Task: estimate the r2SCAN+rVV10 result for R3m InSe(0001) on Pm-3m CsAu(110).
Answer: W_sep 0.28 J m-2, shortest interfacial contact distance 3.32 Å and interface dipole 0.88 eV

Q: What does r2SCAN+rVV10 give for Fm-3m MgO(100) on F-43m ErAuSn(100)?
A: The W_sep is 0.59 J m-2, the shortest interfacial contact distance is 2.41 Å and the interface dipole is -0.96 eV.

Task: estimate the r2SCAN+rVV10 result for molybdenum phosphide (10-11) (P-6m2)/arsenic trisulfide (010) (P2₁/c).
Answer: shortest interfacial contact distance 2.38 Å and interface dipole -0.68 eV

Task: estimate the r2SCAN+rVV10 with HSE06 band edges result for potassium lanthanum sulfide (10-14) (R-3m) with a gallium arsenide (110) (F-43m) overlayer.
Answer: valence band lineup (GaAs measured from KLaS₂) 1.67 eV and conduction band lineup (GaAs measured from KLaS₂) -0.47 eV